At the PBEsol level, Si: silicon with 3 P added and 4 Si removed, in charge state +1, structure eaf1fb shows an energy from the start of -1.27 eV.